Simulation summary

DFT (r2SCAN) run on Ag4PdSc5 [P4/mmm] finished: occupation n_3d per Sc atom = 1.8, occupied Sc 3d band center relative to the Fermi level = -1.87 eV, occupation n_4d per Pd atom = 9.3, occupied Pd 4d band center relative to the Fermi level = -3.63 eV, occupation n_4d per Ag atom = 9.7, occupied Ag 4d band center relative to the Fermi level = -5.38 eV
DFT (r2SCAN) run on Au2SbTe [R-3m] finished: occupation n_5s per Te atom = 1.9, occupied Te 5s band center relative to the Fermi level = -11.62 eV, occupation n_5p per Te atom = 4.4, occupied Te 5p band center relative to the Fermi level = -3.40 eV
DFT (r2SCAN) run on ZnPdGd [P-62m] finished: occupation n_3d per Zn atom = 10, occupied Zn 3d band center relative to the Fermi level = -7.24 eV
DFT (r2SCAN) run on Ga5In [Cmmm] finished: occupation n_4p per Ga atom = 1.8, occupied Ga 4p band center relative to the Fermi level = -4.15 eV
DFT (r2SCAN) run on YLaB12 [Fm-3m] finished: occupation n_5d per La atom = 1.6, occupied La 5d band center relative to the Fermi level = -5.10 eV, occupation n_4f per La atom = 0.3, occupied La 4f band center relative to the Fermi level = -2.69 eV, occupation n_4d per Y atom = 1.6, occupied Y 4d band center relative to the Fermi level = -4.34 eV
DFT (r2SCAN) run on Zn2NaRb3H8 [P-3m1] finished: occupation n_4p per Rb atom = 6.0, band center ε_4p − E_VBM of occupied Rb states = -9.97 eV, occupation n_3d per Zn atom = 10, band center ε_3d − E_VBM of occupied Zn states = -4.96 eV, occupation n_1s per H atom = 1.6, band center ε_1s − E_VBM of occupied H states = -1.42 eV
r2SCAN+U run on SnNiAc2O6 [P2_1/c] finished: occupation n_5s per Sn atom = 0.6, band center ε_5s − E_VBM of occupied Sn states = -6.74 eV, occupation n_5p per Sn atom = 0.8, band center ε_5p − E_VBM of occupied Sn states = -4.12 eV, occupation n_2p per O atom = 4.9, band center ε_2p − E_VBM of occupied O states = -2.32 eV
DFT (r2SCAN) run on NiZr4 [C2/m] finished: occupation n_4d per Zr atom = 3.1, occupied Zr 4d band center relative to the Fermi level = -1.61 eV, occupation n_3d per Ni atom = 8.8, occupied Ni 3d band center relative to the Fermi level = -2.23 eV
r2SCAN+rVV10 run on UAuTlS3 [Cmcm] finished: occupation n_5f per U atom = 2.9, band center ε_5f − E_VBM of occupied U states = -0.70 eV, occupation n_3p per S atom = 4.5, band center ε_3p − E_VBM of occupied S states = -3.12 eV
DFT (r2SCAN) run on Bi2Pt3 [Ibam] finished: occupation n_5d per Pt atom = 9.1, occupied Pt 5d band center relative to the Fermi level = -3.11 eV, occupation n_6s per Bi atom = 1.8, occupied Bi 6s band center relative to the Fermi level = -11.25 eV, occupation n_6p per Bi atom = 3.0, occupied Bi 6p band center relative to the Fermi level = -4.15 eV
r2SCAN+rVV10 run on HgTl2GeSe4 [I-42m] finished: occupation n_6s per Tl atom = 1.9, band center ε_6s − E_VBM of occupied Tl states = -4.66 eV, occupation n_6p per Tl atom = 1.1, occupation n_5d per Hg atom = 10, band center ε_5d − E_VBM of occupied Hg states = -6.81 eV, occupation n_4s per Ge atom = 1.3
DFT (r2SCAN) run on WNb14Zr [Cmmm] finished: occupation n_4d per Zr atom = 3.1, occupied Zr 4d band center relative to the Fermi level = -1.68 eV, occupation n_4d per Nb atom = 4.2, occupied Nb 4d band center relative to the Fermi level = -1.66 eV, occupation n_5d per W atom = 4.9, occupied W 5d band center relative to the Fermi level = -1.82 eV
r2SCAN+rVV10 run on RuGd7I12 [R-3] finished: occupation n_5d per Gd atom = 2.0, occupation n_4f per Gd atom = 7.1, band center ε_4f − E_VBM of occupied Gd states = -6.31 eV, occupation n_4d per Ru atom = 7.3, band center ε_4d − E_VBM of occupied Ru states = -2.60 eV, occupation n_5p per I atom = 5.3
DFT (r2SCAN) run on ScNiCuSi2 [I-4m2] finished: occupation n_3d per Sc atom = 1.9, occupied Sc 3d band center relative to the Fermi level = -2.19 eV, occupation n_3d per Ni atom = 8.9, occupied Ni 3d band center relative to the Fermi level = -2.24 eV, occupation n_3d per Cu atom = 9.7, occupied Cu 3d band center relative to the Fermi level = -4.06 eV
DFT (r2SCAN) run on GaTi7N2 [Fm-3m] finished: occupation n_2p per N atom = 4.2, occupied N 2p band center relative to the Fermi level = -5.24 eV
DFT (r2SCAN) run on K3Lu(PO4)2 [P21/m] finished: occupation n_3p per P atom = 1.1, band center ε_3p − E_VBM of occupied P states = -4.77 eV, occupation n_2p per O atom = 5.1, band center ε_2p − E_VBM of occupied O states = -2.42 eV